Computed values

compound & space group & system & functional & remark & surface formation energy [J m⁻²] \\
\hline
Sn$_2$ZnNi(10$\bar{1}$0) surface & #164 & 11.0 Å slab & PET-OMat-S (machine-learned potential) & - & 0.7 \\
ordered Ge$_{0.5}$Si$_{0.5}$O$_2$(100) surface & #113 & 8.6 Å slab & SevenNet-l3i5 (machine-learned potential) & - & 0.9 \\
Al$_6$Ni$_3$CoRu$_2$(010) surface & #65 & 6.2 Å slab & PBEsol & doubtful: it includes the strain energy of another functional's geometry & 2.3 \\
Mo$_2$W(11$\bar{2}$0) surface & #164 & 6.7 Å slab & PET-OMAD-S (machine-learned potential) & - & 3.2 \\